| crystal | system | method | remark | result |
|---|---|---|---|---|
| hydroxylated (-111) surface of monoclinic HfO2 with terminal and bridging OH coverages of 2.3 and 2.3 nm⁻², respectively | reaction O-[C3H9Si]* + HfCl4 → O-HfCl3* + [C3H9Si]Cl at a full inhibitor layer of (dimethylamino)trimethylsilane (bound by SiMe3(NMe2) + H* → SiC3H9* + C2H7N; 3.1 per nm²), 1.31 nm² cell | ωB97M-V//r²SCAN+rVV10 | not checked against measurements; a higher saddle may lie on the way | ETS relative to the separated reactants 1.87 eV; activation barrier relative to the adsorbed state 2.27 eV |
| bare W(110) | reaction HfCl4 → HfCl3* + Cl* at a full inhibitor layer of imidazole (bound by imidazole → C3H3N2* + ½ H2; 6.1 per nm²), less one molecule per cell,, 1.48 nm² cell | r²SCAN+rVV10 | not checked against measurements; the inhibitors move aside, over an unknown barrier | ΔE, separated reactants → adsorbed products -1.62 eV |
| clean (100) surface of TiN | reaction Si2Cl6 → Si(SiCl3)Cl2* + Cl* at a full inhibitor layer of butanethiol (bound by BuSH → C4H9S* + ½ H2; 5.6 per nm²), less one molecule per cell,, 1.78 nm² cell | rev-vdW-DF2//r²SCAN+rVV10 | not checked against measurements; a product has no bond to the surface, and might desorb; includes a rearrangement of the surface; other bonds change too; the inhibitors move aside, over an unknown barrier; the reference layer relaxed to a lower form | ΔE, separated reactants → adsorbed products 0.03 eV |
| bare (111) face of copper | triethylaluminium adsorbed on a full inhibitor layer of butanethiol (bound by BuSH → C4H9S* + ½ H2; 6.1 per nm²), 1.48 nm² cell, gas at 10 Pa | transition-state theory on r²SCAN+rVV10 | not checked against measurements; with estimated vibrations | log10(θ) at adsorption-desorption equilibrium for the intact molecule, 250 °C, reactions ignored -9.5 |
| bare Ru(0001) | bis(cyclopentadienyl)dimethylhafnium adsorbed on a full inhibitor layer of (dimethylamino)trimethylsilane (bound by SiMe3(NMe2) → SiC5H14N* + ½ H2; 1.9 per nm²), less one molecule per cell,, 1.57 nm² cell | optB88-vdW//r²SCAN+rVV10 | not checked against measurements; the inhibitors move aside, over an unknown barrier | E_ads of the molecule (negative = bound) -1.02 eV |
| methylated amorphous SiO2 (a model of SiOCH), with 2.8 Si-CH3 and 1.4 OH per nm², carrying the product of O-H* + CoCp2 → O-Co(C5H5)* + CpH | reaction Co(C5H5)* + H2 → CoH* + CpH, 1.45 nm² cell, gas at 10 Pa | transition-state theory on r²SCAN+rVV10 | not checked against measurements; a spin crossing wasn't calculated; one patch of a glass that a learned potential made; the precursor's own reaction is doubtful; the slab may have a lower form | Arrhenius parameter Ea for the rate constant from the adsorbed state at 250 °C 0.69 eV; log10 of the forward prefactor in s⁻¹ at 250 °C, with the adsorbed state as the initial state 12.1; log10 of the forward rate constant from the adsorbed state (s⁻¹) at 250 °C 5.4; log10 of the reverse rate constant in s⁻¹ at 250 °C 11.7; log10(forward TOF / s⁻¹) at 250 °C, without the back reaction -3.1 |
| clean a-Al2O3 surface | reaction Ru(tmm)(CO)3 → Ru(tmm)(CO)2* + CO (Ru(tmm)(CO)3 = tricarbonyl(trimethylenemethane)ruthenium), 1.11 nm² cell | rev-vdW-DF2//r²SCAN+rVV10 | not checked against measurements; one patch of a glass that a learned potential made | ΔE, separated reactants → adsorbed products 0.15 eV; reaction energy to the fully separated products, referenced to the separated reactants 0.33 eV |
| wurtzite CoO(0001) with 5.7 bridging OH per nm² (a model of cobalt's native oxide), carrying the product of Ru(EtCp)2 → C14H17Ru* + H* (by C-H scission, and then H2O leaves to the gas, taking the surface's OH with it) | reaction Ru(EtCp)(C7H8)* + H2 → RuH(C7H8)* + EtCpH, 1.40 nm² cell, gas at 10 Pa | transition-state theory on optB88-vdW//r²SCAN+rVV10 | not checked against measurements; other bonds change too; the precursor's own reaction is doubtful; this method nearly closes the oxide's gap | EA (Arrhenius) for volatile product desorption at 250 °C 0.89 eV; 250 °C desorption rate constant of the gaseous product, as log10(k/s⁻¹) 9.0 |